Calculations on a silicon-for-aluminum substitution (Si_Al) in AlLiO4Zn2 in I-42m, no. 121 (1 in 5) with r2SCAN meta-GGA yield a length of lattice vector a of 4.498 Å, a c-axis length of 8.684 Å, a mean distance between the dopant and its 4 nearest neighbours of 1.651 Å and a volume change per atom of 0.760 %.

With r2SCAN meta-GGA, we obtain for a hafnium-for-scandium substitution (Hf_Sc) (14-fold site) in AgMg4Sc3 in P4/mmm, no. 123 (1 in 12) a length of lattice vector a of 3.491 Å, a c-axis length of 14.29 Å, a mean distance between the dopant and its 14 nearest neighbours of 3.268 Å and a volume change per atom of -0.703 %.

With r2SCAN meta-GGA, we obtain for a bismuth-for-silicon substitution (Bi_Si) (9-fold site) in LaPd6Si4 in P-6m2, no. 187 (1 in 12) a length of lattice vector a of 7.146 Å, a c-axis length of 4.056 Å, a mean distance between the dopant and its 9 nearest neighbours of 2.754 Å and a volume change per atom of 3.474 %.

With DFT (PBEsol), we obtain for S2SeZn3 in P3m1, no. 156 a length of lattice vector a of 3.856 Å and a c-axis length of 9.454 Å.